compound, space group, case, theory, work function [eV]
NiAu2Zn3, -, "slab model of the (101) surface, thickness t ≈ 9 Å (ordered-cell indices), Pd substitution at the outermost Au sites", HSE06, 4.28
SrIrCoB2, No. 119, "(100) facet, slab thickness = 5.6 Å", r2SCAN+rVV10, 4.04